Calculated properties

clean tungsten (110) surface, reaction Ru(dmbd)(CO)3 → C9H9O3Ru* + H* (by C-H scission; Ru(dmbd)(CO)3 = tricarbonyl(2,3-dimethylbutadiene)ruthenium), 1.13 nm² cell
functional: r2SCAN+rVV10
C–H separation at the saddle point for the bond that breaks: 1.53 Å
minimum possible magnitude of the transition state's imaginary frequency: 1062 1/cm